Computed values

Task: estimate the DFT (r2SCAN) result for Ni5In2 intermetallic (space group Cccm, #66) (-3% biaxial strain in the (001) plane).
Answer: atomic volume 13 Å^3/atom

Task: estimate the rVV10 result for C6H10Br2HgN2S4 (space group P-1) (at 3 GPa).
Answer: harmonic average of the effective mass of holes over crystal directions 2.229 m0

Measurements on BiNbO4 (phase not stated) find a band gap of 2.6 eV.
Task: estimate the evGW@r2SCAN result for BiNbO4 (space group P2/c).
Answer: calculated energy band gap 3.6 eV

Q: What does PET-OMat-S (machine-learned potential) give for BaMgZn2 intermetallic (space group R3m, #160)?
A: The atomic volume is 28 Å^3/atom.